Simulation summary

Bi2ZnFe2O8(OH)2 (space group P21/c) by r2SCAN+U → density 6.06 g/cm³, energy above competing phases 173 meV/atom
tetragonal MoNi<sub>8</sub> (space group I4/mmm) by DFT-PBEsol → shear modulus 100 GPa, Young's modulus 265 GPa